We ran transition-state theory on HSE06-D3(BJ)//r2SCAN+rVV10 on tetrakis(dimethylamido)hafnium adsorbed on a full inhibitor layer of bis(dimethylamino)dimethylsilane (bound by SiMe2(NMe2)2 + H* → SiC4H12N* + C2H7N; 0.7 per nm²) on methyl-functionalized amorphous SiO2 (model of SiOCH) with 2.8 Si-CH3/nm² and 1.4 OH/nm² (10 Pa gas pressure, 1.45 nm² cell) (remark: not checked against measurements; one patch of a glass that a learned potential made; the slab may have a lower form; with estimated vibrations) and found that its log10 θ_mol,eq (fractional, non-reactive) at 250 °C is -7.1.